Simulation summary

Na₄TeO₅ (space group P1̄, No. 2) by r2SCAN meta-GGA -> bulk modulus B 66 GPa
Sr₄CaAg (space group P4/mmm, No. 123) by r2SCAN meta-GGA -> bulk modulus B 16 GPa